Calculated properties

r²SCAN run on La2Sc2Ge2N (space group I4/mmm), neutral scandium monovacancy (V_Sc), 35-atom cell finished: mean outward shift of the defect site's first shell of neighbours = 0.128 Å, largest shift of a host atom = 0.214 Å
r2SCAN+D3(BJ) run on Zr2SnS6 (space group P-3m1), neutral tin-on-sulfur antisite defect (Sn_S) (site 2 of 3), 36-atom cell finished: mean outward shift of the defect site's first shell of neighbours = 0.123 Å, largest shift of a host atom = 0.832 Å
r²SCAN run on Ba3Pt7Sn2 (space group C2/m), neutral tin monovacancy (V_Sn), 36-atom cell finished: mean outward shift of the defect site's first shell of neighbours = -0.061 Å, largest shift of a host atom = 0.290 Å
r²SCAN run on Hf4Zr3C2N5 (space group P1), neutral hafnium monovacancy (V_Hf) (site 1 of 4), 42-atom cell finished: mean outward shift of the defect site's first shell of neighbours = 0.111 Å, largest shift of a host atom = 0.115 Å
r²SCAN run on Ta4NbWP6 (space group Imm2), neutral phosphorus monovacancy (V_P) (next to 1 Nb and 5 Ta), 36-atom cell finished: mean outward shift of the defect site's first shell of neighbours = 0.005 Å, largest shift of a host atom = 0.051 Å
r²SCAN run on La2AgGa2 (space group C2/m), neutral lanthanum monovacancy (V_La) (11-fold site), 30-atom cell finished: mean outward shift of the defect site's first shell of neighbours = 0.010 Å, largest shift of a host atom = 0.283 Å
r2SCAN+D3(BJ) run on Ti2TaMoS8 (space group Imm2), neutral tantalum-on-titanium antisite defect (Ta_Ti), 24-atom cell finished: mean outward shift of the defect site's first shell of neighbours = 0.015 Å, largest shift of a host atom = 0.026 Å
r²SCAN run on Cd2SeTe (space group Pmm2), neutral cadmium monovacancy (V_Cd) (site 1 of 6), 24-atom cell finished: mean outward shift of the defect site's first shell of neighbours = -0.096 Å, largest shift of a host atom = 0.202 Å